Computed values

At the r2SCAN+U shifted to the HSE06 gap level, rhombohedral TiMn<sub>2</sub>CoO<sub>6</sub> (space group R3, #146) shows a real part of the refractive index at 589 nm with the electric field perpendicular to c of 3.21 and a refractive index n<sub>c</sub> at 589 nm of 3.09. According to r2SCAN, monoclinic SnAg<sub>5</sub> (space group C2, #5) has an average net Bader charge per Ag atom of -0.06 e and an average net Bader charge per Sn atom of 0.31 e. According to r2SCAN, monoclinic Sc<sub>5</sub>CSe<sub>5</sub> (space group C2/m, #12) has a shortest Sc–C bond length of 2.33 Å and a shortest Sc–Se bond length of 2.62 Å. According to r2SCAN, CoSbSe (space group P2/m) has a volume of 19 Å³/atom.